crystal	case	theory	remark	transition level above valence band of amorphous ZrO2 (0/-1) [eV]	transition level below conduction band of amorphous ZrO2 (0/-1) [eV]	transition level above valence band of amorphous Al2O3 (0/-1) [eV]	transition level below conduction band of amorphous Al2O3 (0/-1) [eV]
interstitial oxygen near the interface between amorphous ZrO2 and the underlying amorphous Al2O3	depth 0.2 Å in a-Al2O3 from interface 2, q = 0: 1 Al, 1 O and 2 Zr neighbours, q = -2: 1 Al and 2 Zr neighbours	HSE06 hybrid DFT	one site in one model; a metastable level; this method missed its lab check	2.43	2.64	2.04	3.40